First-principles data

amorphous Ga-Zn oxide (Ga:Zn = 2:1), Zn atom (neighbours O at 1.92, 2.12, 2.23 and 2.32 Å; H at 1.66 Å; nearest metal Ga at 2.90 Å; 1.66 Å from the defect) at interstitial H (charge -1; as H on metal; nearest metals Zn at 1.7 Å, Ga at 1.7 Å, Ga at 3.2 Å, Ga at 3.3 Å and Ga at 3.4 Å) by r2SCAN (remark: not checked against measurements; a learned potential made the glass; usually not the lowest form at this charge; includes a lasting rearrangement of the glass; without the cell's charged background, about 0.2 eV higher per unit of positive charge; with the core hole its sign may differ) -> initial-state Zn 1s binding-energy shift (relative to its element's mean in the defect-free film) 0.57 eV, initial-state Zn 1s binding-energy shift (relative to the same atom without the defect) 0.15 eV
amorphous Ga-Zn oxide (Ga:Zn = 1:2), Zn atom (bonded to 3 O and 1 H; to 4 O without the defect; 1.94 Å from the defect) at an O vacancy holding one H (charge +1; as H on metal; the missing O was bonded to 1 Ga and 2 Zn; nearest metals Ga at 1.8 Å, Zn at 1.9 Å, Zn at 2.4 Å, Zn at 3.3 Å and Zn at 3.4 Å) by r2SCAN (remark: not checked against measurements; a learned potential made the glass; without the cell's charged background, about 0.2 eV higher per unit of positive charge; with the core hole its sign may differ) -> initial-state Zn 1s binding-energy shift (relative to its element's mean in the defect-free film) 0.90 eV, initial-state Zn 1s binding-energy shift (relative to the same atom without the defect) 1.00 eV
amorphous gallium zinc oxide with an atomic Ga:Zn ratio of 1:5, Zn atom (bonded to 4 O; 3.25 Å from the defect) at an O vacancy holding one H (charge +1; as H on metal; the missing O was bonded to 1 Ga and 2 Zn; nearest metals Ga at 1.8 Å, Zn at 1.9 Å, Zn at 2.4 Å, Zn at 3.3 Å and Zn at 3.6 Å) by r2SCAN (remark: not checked against measurements; a learned potential made the glass; without the cell's charged background, about 0.2 eV higher per unit of positive charge; with the core hole its sign may differ) -> initial-state Zn 1s binding-energy shift (relative to its element's mean in the defect-free film) -0.41 eV, initial-state Zn 1s binding-energy shift (relative to the same atom without the defect) 0.15 eV
amorphous In-Ga-Zn oxide (In:Ga:Zn = 1:2:1), Zn atom (bonded to 4 O; 2.28 Å from the defect) at interstitial H (charge -1; as a hydroxyl; nearest metals Zn at 2.3 Å, Ga at 2.6 Å, In at 2.7 Å, In at 2.7 Å and In at 2.8 Å) by r2SCAN (remark: not checked against measurements; a learned potential made the glass; metals trap two of the electrons, and in HSE06 such forms are almost never as stable as charge +1; includes a lasting rearrangement of the glass; without the cell's charged background, about 0.2 eV higher per unit of positive charge; with the core hole its sign may differ) -> initial-state Zn 1s binding-energy shift (relative to its element's mean in the defect-free film) 0.11 eV, initial-state Zn 1s binding-energy shift (relative to the same atom without the defect) 0.26 eV
amorphous indium zinc oxide with an atomic In:Zn ratio of 1:1, Zn atom (bonded to 4 O; 2.81 Å from the defect) at an O vacancy with one H 4.2 Å away (charge +1; as H on metal; the missing O was bonded to 3 In and 1 Zn; the metals nearest to the vacant site are In at 2.0 Å, In at 2.3 Å, In at 2.5 Å, Zn at 2.6 Å and Zn at 2.6 Å) by r2SCAN (remark: not checked against measurements; a learned potential made the glass; without the cell's charged background, about 0.2 eV higher per unit of positive charge; with the core hole its sign may differ) -> initial-state Zn 1s binding-energy shift (relative to its element's mean in the defect-free film) -0.19 eV, initial-state Zn 1s binding-energy shift (relative to the same atom without the defect) -0.05 eV
amorphous In-Zn oxide (In:Zn = 1:5), Zn atom (bonded to 4 O; 3.58 Å from the defect) at an O vacancy holding two H (charge +2; as one H on metal and a hydroxyl; the missing O was bonded to 2 In and 2 Zn; nearest metals Zn at 1.9 Å, Zn at 1.9 Å, In at 2.6 Å, In at 2.9 Å and Zn at 3.3 Å) by r2SCAN (remark: not checked against measurements; a learned potential made the glass; without the cell's charged background, about 0.2 eV higher per unit of positive charge; with the core hole its sign may differ) -> initial-state Zn 1s binding-energy shift (relative to its element's mean in the defect-free film) 0.36 eV, initial-state Zn 1s binding-energy shift (relative to the same atom without the defect) -0.12 eV